Formula	Space group	System	Method	Remark	Result
rutile tin dioxide	P42/mnm	H_i center, q = +1, defect density 1×10²⁰ cm⁻³, without phonon-carrier scattering, orientational average	r2SCAN + T-matrix and Boltzmann transport	this method missed its lab check on dopants that give free carriers; the defect's scattering is probably a little low	κL reduction at room temperature 11 %; extra thermal resistivity at room temperature 2.7 m K/kW
bare Ru(0001)	-	reaction [C2H3O2]* + Ru(PhEt)(Et-chd) → [C2H3O2]Ru(PhEt)* + Et-chd (Ru(PhEt)(Et-chd) = (1-ethyl-1,4-cyclohexadiene)(ethylbenzene)ruthenium) at a full inhibitor layer of acetic acid (bound by AcOH → C2H3O2* + ½ H2; 7.6 per nm²), less one molecule per cell,, 1.57 nm² cell	optB88-vdW//r2SCAN+rVV10	not checked against measurements	net reaction energy with reactants and products at infinite separation 1.98 eV
hydroxylated (101) surface of α-cristobalite SiO2, 4.9 OH nm⁻², all single silanols	-	reaction O-H* + Si(nPr)(OMe)3 → O-Si(nPr)(OMe)2* + MeOH (first ligand exchange), 1.63 nm² supercell	transition-state theory on rev-vdW-DF2//r2SCAN+rVV10	r2SCAN+rVV10 missed its lab check on barriers; a higher saddle may lie on the way	log10 k_ads→TS (k in s⁻¹) at 100 °C 0.9; log10 k_ads→TS (k in s⁻¹) at 200 °C 3.2; log10 k_ads→TS (k in s⁻¹) at 300 °C 4.8; log10 k_ads→TS (k in s⁻¹) at 400 °C 5.8
bare Cu(100) surface	-	ordered monolayer of the thiol C11H24S (R-SH → RS* + ½ H2, R = undecyl), molecular coverage 3.94 nm⁻², 1 per periodic cell	rev-vdW-DF2	this kind of calculation missed its lab check; without the metal adatoms that real thiolates bind; such tilts were far too large	chain tilt angle from the surface normal 48 degrees
surface reaction CH3CH(CH)NCHCH_ads → CH3C(CH)NCHCH_ads + H_ads on NiSi(010) terminated by both Ni and Si atoms (axis convention b < a < c)	-	-	optB88-vdW//rev-vdW-DF2	not checked against measurements	reaction energy for separately adsorbed reactants and products -0.24 eV
Mo_i in amorphous TiN	-	initial guess: largest voids, structure relaxed, mean across sites	PBEsol on r2SCAN geometries	not checked against measurements; a learned potential made the glass; the glass settled further at some sites	E_sol vs. bulk Mo 0.52 eV
breaking of the Si-O bond in a cluster model of SiO2, Si(OSiH3)2(OH)-OSiH3, on reaction with HF2⁻ in the aqueous phase	-	microsolvated by 3 extra waters, 1 mol/L etchant, associative route	ωB97M-V/C-PCM//B3LYP-D4	this method missed its lab check	overall free-energy barrier ΔG‡ (25 °C, largest climb from the reactants or any earlier minimum) 48.1 kJ/mol; log10 of the per-bond transition state theory rate in s⁻¹ at 25 °C in 1 M etchant 4.4
Si(111) covered by 1 ML H (one per top Si atom)	-	etch step (*Si)SiH2Cl + H2O(g) → *SiH + SiH2Cl(OH)(g) (H2O breaking the last Si-Si back bond), 1.15 nm² supercell	ωB97M-V//r2SCAN+rVV10 with a CCSD(T) cluster correction	r2SCAN+rVV10 missed its lab check on barriers	activation energy from the adsorbed state 1.57 eV; saddle-point energy relative to the separated reactants 1.37 eV; reverse activation energy from the adsorbed products 2.25 eV; Ea,overall (largest rise from any state to a later one, incl. desorption) 1.57 eV